Simulation summary

With DFT (PBEsol), we obtain for NaTlIn2ICl3 (Pm) a ⟨d⟩ from the Na site to its 6 NNs of 3.073 angstrom.
Calculations on Na2Pt4SeS5 (Cm) with HSE06 hybrid DFT yield a ⟨d⟩ from the Na site to its 6 NNs of 3.113 angstrom.